Li2ThCl6 in P-31m by time-dependent LDA -> TDDFT principal electron energy-loss peak position 22.8 eV